Calculated properties

When Zr8Ga2BC in P422 is calculated with HSE, the DOS within ~0.4 eV of EF is 0.759 states/eV per atom.
We ran GGA-PBEsol on Ta substituting for Nb in NbMo7 in R-3m (1 in 4) and found that its substitution energy is -0.12 eV.
When CdSbP in C2 is calculated with MS0, the hole effective mass mh* harmonically averaged over directions is 0.187 m₀.
We ran EAM (force field) on the Mo2Ni (101) surface in I4/mcm (film thickness 7.4 Å) and found that its E_surf is 2.25 J m⁻².
We ran HSE on Al_Zn (site 1 of 2) in Mg3CdZn2O6 in Pmm2 (1 of 8 replaced) and found that its substitution energy is -3.05 eV.
We ran HSE12 on Ru4NiAl3Ge2 in C2/m and found that its DOS within ~0.4 eV of EF is 0.124 states/eV per atom.
We ran r²SCAN+SOC on neutral Ru_P in SrRu2P2 in I4/mmm (simulation box of 25 atoms) and found that its DOS within ~0.4 eV of EF is 0.599 states/eV per atom.
When the (001) surface of BaPdSi in P213 (13.3 Å film) is calculated with GGA-PBEsol, the DOS within ~0.2 eV of EF is 0.494 states/eV per atom.
We ran PET-OMAD-S (machine-learned potential) on the Pb4SnSSe4 (100) surface in C2/m (film thickness 12.3 Å) and found that its E_surf is 0.43 J m⁻².
We ran vdW-DF2 on Pt3AgCu8 in C2/m and found that its computed E_gap is 0.00 eV.
When ScMnGe in I4/mmm is calculated with PET-OMat-S (machine-learned potential), the GH is 55.62 GPa, the Young's modulus E in the Hill approximation is 139.3 GPa, the c11 is 141.1 GPa, the c12 is 85.53 GPa, the c13 is 56.96 GPa and the c33 is 162.9 GPa.
We ran GGA-PBEsol on In6Al3GaP10 in C2 (remark: doubtful: it relaxed to a cell whose proportions differ from the given one's by over 8%) and found that its effective mass of electrons is 0.11 m₀.
When the Ag8Ge (100) surface in I4/mmm (film thickness 12.9 Å) is calculated with HSE, the DOS within ~0.2 eV of EF is 0.243 states/eV per atom.
We ran GGA-PBEsol on the VNi2Al (110) surface in P4/mmm (film thickness 5.6 Å) and found that its average distance from each atom to its closest neighbor is 2.415 Å, its vertical distance between the film's topmost and bottommost nuclei is 4.220 Å and its minimum distance between any two atoms is 2.365 Å.
We ran DFT-LDA on the Ta3In2Se6 (10-11) surface in R32 (film thickness 5.0 Å) and found that its vacuum work function is 4.55 eV.
We ran HSE on Mn2CoS3O3 in Cm (remark: doubtful: it includes the strain energy of another functional's geometry) and found that its excess enthalpy over a mechanical mixture of C2/m Mn2CoO6 and C2/m Mn2CoS6 is 157.4 meV per atom.